[optB88-vdW//rev-vdW-DF2] CO on Ni/Si-terminated NiSi(111) (remark: the same calculation in rev-vdW-DF2 missed its lab check on binding energies): harmonic free energy of adsorption at 10 Pa and 200 °C = 0.19 eV, harmonic free energy of adsorption at 10 Pa and 300 °C = 0.42 eV, harmonic free energy of adsorption at 10 Pa and 400 °C = 0.65 eV
[HSE06 + Boltzmann transport with a constant mean free path] orthorhombic TlNa2 (space group No. 20), r²SCAN geometry, a < c < b setting (remark: the same calculation in r2SCAN missed its lab check; its Fermi surface is small, so slight doping could change this greatly): initial slope dρ_H/dB of the ordinary Hall resistivity for B ∥ a at 295 K (negative if electron-like) = 1.95 ×10⁻¹⁰ m³/C, ordinary Hall coefficient for B ∥ b and ωcτ ≪ 1 at 295 K (RH < 0 for electrons) = -115 ×10⁻¹⁰ m³/C, low-field ordinary Hall coeff. (295 K, B ∥ c, n-type negative) = -137 ×10⁻¹⁰ m³/C, direction-averaged ordinary low-field Hall coefficient RH at 295 K (negative for electrons) = -83.4 ×10⁻¹⁰ m³/C
[transition-state theory on rev-vdW-DF2//r2SCAN+rVV10] a-SiO2 surface with OH coverage of 4.1 nm⁻², etch step (*O)SiF3 + PF5(g) → *OPF4 + SiF4(g) (PF5 breaking the last Si-O back bond; once the site has reacted with 2 HF), Si center with bond distances of 1.56, 1.57 and 1.57 Å to F and 1.60 Å to O before reaction, 1.60 Å bond cleaved, 1.45 nm² simulation cell (remark: r2SCAN+rVV10 missed its lab check on barriers; one patch of a glass that a learned potential made; one site of one small amorphous model; the surface is metastable, as it has a lower form): log10 of the reaction rate per free site in s⁻¹ from the gas phase at 1 Torr and 25 °C = -17.5, log10 of the reaction rate per free site in s⁻¹ from the gas phase at 1 Torr and 250 °C = -10.2, log10 of the reaction rate per free site in s⁻¹ from the gas phase at 1 Torr and 600 °C = -6.2, log10 of the forward rate constant (s⁻¹) at 25 °C, starting from the adsorbed reactant = -11.0, log10 of the forward rate constant (s⁻¹) at 250 °C, starting from the adsorbed reactant = -1.6, log10 of the forward rate constant (s⁻¹) at 600 °C, starting from the adsorbed reactant = 3.3
[rev-vdW-DF2//r2SCAN+rVV10] Zr(NMe2)4 adsorbed on Si0.5Ge0.5(100), with OH on each dimer's Si and H on its Ge, on alternate sides of the row, coverage 0.82 per nm², reacted: ZrC8H25N4 (with H from the surface, on O) (remark: not checked against measurements; one random arrangement of the alloy; other products may be lower): energy of reactive adsorption from the gas phase, negative for exothermic adsorption = -2.20 eV
[r2SCAN+rVV10//rev-vdW-DF2] surface reaction MoN(CO)_ads → Mo(CO)_ads + N_ads on single-crystal Mo(110) (remark: this method puts whole depositions too far uphill): ΔrE for separately adsorbed species = 0.47 eV
[RPBE//r2SCAN+rVV10] rearranged, fluorinated (-111) surface of monoclinic ZrO2 with fluorine on it, after exchange of 1.5 oxygen atoms per square nanometer for 2 F each, reaction O(surface) + F2(g) → 2 F(surface) + 1/2 O2(g), periodic surface cell, 1.33 nm² in area (remark: not checked against measurements; a rebuilt layer, which a real surface needn't reach): mean differential reaction energy over the range from zero to this coverage = -4.39 eV
[r2SCAN-D4//ωB97X-D3(BJ)] gas-phase ligand exchange MoH2Cp2 + AlI3 → MoHCp2I + AlHI2 (remark: not checked against measurements; the saddle lies below the separated products): enthalpic barrier at 298 K from infinitely separated reactants along the singlet reaction path = 20.8 kJ/mol
[r2SCAN on PBEsol geometries] trigonal Al3Ni2 (space group No. 164), randomly located oxygen interstitial defects (O_i), 6.0 defects per 100 lattice sites, starting position selected by DFT screening (remark: the interstitials may not be on their most stable site; many interstitials left their starting site; not fully relaxed): approximate Al share of the projected DOS at the Fermi level = 15 %, approximate Ni share of the projected DOS at the Fermi level = 82 %, approximate O share of the projected DOS at the Fermi level = 3 %
[r2SCAN+rVV10] CF adsorbed on hydroxylated α-Al2O3(0001), with 15.3 bridging OH per nm², coverage 0.73 per nm², intact: sum of the net atomic Bader charges over the adsorbate = -0.20 e, vacuum level shift upon adsorption = 0.69 eV, unsigned net spin moment of the adsorbate by Hirshfeld population analysis = 0.82 Bohr magnetons
[harmonic transition-state theory on RPBE//rev-vdW-DF2] the reaction CHNH2* → NH2* + CH* on Mo/N-terminated β-Mo2N(001): lg(k_fwd/s⁻¹) at 200 °C = 9.1, lg(k_fwd/s⁻¹) at 300 °C = 9.9, lg(k_fwd/s⁻¹) at 400 °C = 10.4, log10 of the reverse rate constant in s⁻¹ at 300 °C, per site at unit coverages = -1.6
[r2SCAN + spin-orbit coupling] hexagonal Nb3AsTe3 (space group No. 176), relaxed using the r2SCAN functional: (ρ₀λ)_a, constant mean free path = 101 ×10⁻¹⁶ Ω m², ρ₀λ product along c (constant mean free path approximation) = 29.1 ×10⁻¹⁶ Ω m², resistivity scaling figure of merit ρλ (constant-λ approximation, from orientation-averaged σ) = 55.5 ×10⁻¹⁶ Ω m²
[DFT-r2SCAN] Sc at the Σ11 (113)[1-10] symmetric tilt grain boundary in fcc Cu, substituting for Cu 2.2 Å from the boundary plane, one solute atom per 0.85 nm² (remark: this method missed its lab check): solute segregation energy, referenced to a substitutional site in bulk Cu (negative values favour segregation) = -0.07 eV
[RPBE//rev-vdW-DF2] SiHI2 on Si-terminated tetragonal MoSi2(112) in the presence of preadsorbed oxygen (12.1 × 10¹⁴ atoms/cm²), slab area 1.24 × 10⁻¹⁴ cm² per cell (remark: the same calculation in rev-vdW-DF2 missed its lab check on clean surfaces; the surface itself rearranges; an adsorbed state may be short-lived; the layer has a lower arrangement that the search missed; may include a further rebuilding of the surface): adsorption energy difference from the bare surface (positive if weaker) = 0.97 eV
[r2SCAN+rVV10] bare Rh(111) surface, N atom (bonded to N) of intact adsorbed N2, areal coverage of 1.01 per square nanometer: length of the N–N bond = 1.11 Å, height z (z = 0 at the top heavy atom of the adsorbate-free surface) = 3.2 Å
[DFT-HSE06] nitrogen-containing SiO2 on the ±(0001) surfaces of 4H-SiC, C atom (bonded to 4 Si at 1.85 to 1.97 Å; 3.7 Å from the defect's centre; 3.9 Å into the 4H-SiC from the interface at the Si face (0001) of 4H-SiC) at interstitial H (charge -1; 2.5 Å into the 4H-SiC from the interface at the Si face (0001) of 4H-SiC) in a stack (remark: one small model of the interface): carbon partial atomic charge (IAO scheme, ground state) = -1.09 e
[ωB97X-D3(BJ)] gaseous ZnCl2(CO)⁺, doublet, cation of: carbonyldichlorozinc: Zn(center)–Cl(ligand) distance = 2.182 Å, distance between the zinc and carbon atoms = 2.056 Å, θ(C–Zn–Cl) = 141 °, Cl–Zn–Cl interatomic angle = 78 °
[DFT-r2SCAN] a-InGaZnO4 model prepared by cooling at 270 K/ps, O atom (bonded to 1 Ga and 2 Zn; 3.39 Å from the defect) at an O vacancy (charge 0; the missing O was bonded to 1 In and 2 Ga; nearest metals Ga at 1.7 Å, In at 2.0 Å, Ga at 2.1 Å, Ga at 3.0 Å and Zn at 3.3 Å) (remark: such values missed their lab check; a learned potential made the glass): ¹⁷O quadrupole coupling constant (C_Q) = 4.87 MHz, EFG asymmetry parameter η = 0.62
[HISS] m-HfO2, Na atom occupying a Hf lattice site, μ_tot(q = 0) = 1 μB, μ_tot(q = -1) = 0 μB, q = 0 in a metastable atomic configuration (remark: such values missed their lab check): vertical luminescence energy for conduction-band electron capture, initial defect charge 0 = 3.33 eV, E_abs for electron photoemission to the conduction band from q = -1 (vertical) = 6.47 eV
[DFT-r2SCAN] diamond cubic Si, N interstitial defect, energetically preferred configuration in each charge state: charge-state transition level (0/-) referenced to the VBM = 0.58 eV, rate of change with pressure of ET − EV for the (0/-1) level = 36 meV/GPa, pressure coefficient of the (0/-1) transition level relative to the conduction band, as depth below the CBM = -53 meV/GPa
[PBEsol ΔSCF on r2SCAN+rVV10 geometries] clean NiAl(110), Cl atom (bonded to 2 Al and Ni of the surface) of reacted SOCl2 (split into OS (on Al and Ni) and 2 × Cl (on Al and Ni)), areal coverage of 1.08 per square nanometer (remark: its lab check passed, but had no case like this; other products may be lower): Cl 2p3/2 core-level binding energy (CLBE, Fermi-level reference, aligned to one measured peak) = 198.83 eV
[DFT (LDA)] coherent, periodic (001) multilayer of perovskite-phase SrTiO3 and BaTiO3, 1 and 1 cation planes in turn, stress-free, space group Cm, pseudocubic axes a ≤ b (remark: the same calculation in PBEsol on the r2SCAN+rVV10 structure missed its lab check): high-frequency dielectric constant along a = 6.30, optical dielectric constant along the b axis = 6.30, optical-frequency dielectric constant for E ∥ c = 6.37
[CCSD(T)//ωB97X-D3(BJ)] gas-phase dissociation MeNHNH2 → NHMe + NH2, parent molecule: methylhydrazine (remark: not checked against measurements): 0 K bond dissociation energy = 2.66 eV
[RPBE ΔSCF on r2SCAN+rVV10 geometries] bare Ir(111) surface, surface Ir atom (bonded to 9 Ir, and to N of the adsorbate; 0.1 Å above the adsorbate-free surface's top heavy atom; one of 2 alike) beside the adsorbed product of the step SiMe3* → SiMe2* + Me* (earlier: SiMe3(NMe2) dissociates at its bond to NMe2), areal coverage of 0.98 per square nanometer (remark: its lab check passed, but had no case like this; the product may have lower forms): Ir 4f7/2 core-level binding energy (CLBE, Fermi-level reference, aligned to one measured peak) = 60.57 eV, Ir 4f7/2 binding energy shift relative to the substrate peak = -0.24 eV
[rev-vdW-DF2] reaction tmm* + O* → CH2C(CH)CH2* + OH* on Ru(0001), tmm: trimethylenemethane (remark: not checked against measurements): ΔrE for separately adsorbed species = 0.93 eV